First-principles data

unsupported 5-cation-layer ZrO2 (011) slab cleaved from the antipolar Pbca phase, indexed on a 10.1 × 5.3 × 5.1 Å cell, bare / r²SCAN+rVV10 (remark: not checked against measurements) / mean Bader charge of the cations in cation layer 1, counted inward from the surface and averaged over the two faces 2.59 e / mean Bader charge of the cations in cation layer 2, counted inward from the surface and averaged over the two faces 2.65 e / mean Bader charge of the cations in cation layer 3, counted inward from the surface and averaged over the two faces 2.68 e
C in Fd-3m, #227, Cl_C, charge +1, spin 1, about C2v symmetry, nucleus: Cl with 4 C at 1.69 to 2.03 Å, part of the defect, 2.03 Å from the atom with the most spin / HSE (remark: the isotropic part lacks core polarization; in a test radical the isotropic part was over 25% off the all-electron value) / smallest-magnitude principal component of A(³⁵Cl) 250 MHz / ³⁵Cl HFC tensor principal component (intermediate in magnitude) 270 MHz / ³⁵Cl A-tensor eigenvalue with the largest absolute value 286 MHz
nitrogen incorporated interstitially at the coincidence phase boundary between (111)-oriented CoSi2 and (111)-oriented cubic (3C) SiC with each terminated by Si, most stable site, one solute atom per 1.10 nm², matched at 9:13 surface cells, rotated by 13.9°, SiC strained by 1.5% and 1.5% / r²SCAN (remark: an idealized interface, with no sites tried inside the SiC) / distance from the N solute to the nearest Si atom 1.77 Å / distance from the N solute to the nearest Co atom 2.03 Å / net Bader charge of the N solute -2.16 e / N solute Voronoi volume 9.1 Å³
clean (110) facet of Mo, reaction Mo(PhEt)2 → C16H19Mo* + H* (by C-H scission; Mo(PhEt)2 = bis(ethylbenzene)molybdenum) at a full inhibitor layer of butylphosphonic acid (bound by BuPO3H2 → PC4H10O3* + ½ H2; 5.9 per nm²), 1.54 nm² cell, gas at 10 Pa / transition-state theory on rev-vdW-DF2//r²SCAN+rVV10 (remark: not checked against measurements; from a constrained structure, not a true saddle; the final products' energy is unknown; the inhibitors move aside, over an unknown barrier; with estimated vibrations) / base-10 logarithm of the per-site net rate in s⁻¹ at 150 °C, assuming no competing reactions -129.1 / base-10 logarithm of the per-site net rate in s⁻¹ at 250 °C, assuming no competing reactions -104.8 / base-10 logarithm of the per-site net rate in s⁻¹ at 350 °C, assuming no competing reactions -88.3
reaction SiH2(NSi2H6)(g) → SiH(NSi2H6)(g) + H(g) / PBE0-D3(BJ)//ωB97X-D3(BJ) (remark: not checked against measurements) / bond dissociation energy at 0 K 2.39 eV
hydroxylated α-Al2O3(0001), with 15.3 bridging OH per nm², Si atom (bonded to 2 H, and to O of the surface) of intact adsorbed SiH2, coverage 0.73 per nm² / HSE06 ΔSCF on r²SCAN+rVV10 geometries (remark: not checked against measurements) / Si 2p3/2 XPS peak shift in binding energy, referenced to Si with 2 bonded H neighbours in SiH2 vapour -4.13 eV
reactant-side complex (gas-phase ligand exchange, WF6 + SiH3N(CH3)2 → W(N(CH3)2)F5 + SiH3F), singlet / ωB97X-D3(BJ) / entropy minus the summed entropies of the isolated reactants, all at 1 bar and 298 K -191.2 J/(mol K) / Hirshfeld charge of the first reactant fragment -0.19 e
the gas-phase ligand exchange Ni(CH2CHCH2)Cp + AlH3 → NiH(CH2CHCH2) + AlH2Cp / PW6B95-D3(BJ)//ωB97X-D3(BJ) (remark: not checked against measurements) / reaction enthalpy ΔH_r (298 K) 108.7 kJ/mol
SiH3Br* → SiH2Br* + H* on the Si-terminated (10-11) surface of hexagonal MoSi2 / optB88-vdW//rev-vdW-DF2 (remark: the same calculation in rev-vdW-DF2 missed its lab check; the saddle is mainly another motion than the bond's breaking; further bonds break past the saddle) / barrier height from the adsorbed reactant to the transition state 0.25 eV / saddle-point energy with respect to the gaseous reactant -0.22 eV
a free-standing (111) film of 5 cation layers cut from monoclinic (P21/c) Hf0.5Zr0.5O2, Hf and Zr in alternate planes, at -1.5% biaxial strain, bare / r²SCAN+rVV10 (remark: not checked against measurements) / surface energy per unit area (mean of both faces, relative to the equally strained crystal) 1.59 J m-2 / total energy minus that of the strain-free bulk P21/c structure 489.7 meV per cation / energy of the equally strained parent crystal relative to the unstrained bulk monoclinic (P21/c) phase 16.5 meV per cation / absolute vacuum-level difference between the two surfaces 0.03 eV
amorphous mixed oxide of indium, gallium and zinc in the atomic proportions 3:2:1, O atom (bonded to 2 In and 1 Ga; 3.77 Å from the defect) at interstitial H (charge +1; as a hydroxyl; nearest metals In at 2.4 Å, In at 2.6 Å, Ga at 2.6 Å, Ga at 2.6 Å and Zn at 2.7 Å) / LAK on r²SCAN geometries (remark: such values missed their lab check; a learned potential made the glass) / ¹⁷O quadrupole coupling C_Q (eQV_zz/h) 4.86 MHz
a-InGaZnO4 at a low density of 5.53 g/cm³, O vacancy (charge +1; the missing O was bonded to 2 In and 1 Ga; nearest metals In at 2.0 Å, Ga at 2.0 Å, In at 2.7 Å, Ga at 2.9 Å and Zn at 3.3 Å) / HSE (remark: not checked against measurements; a learned potential made the glass) / excess energy over the mean of the next higher and next lower charge states (positive means never the ground state) 0.59 eV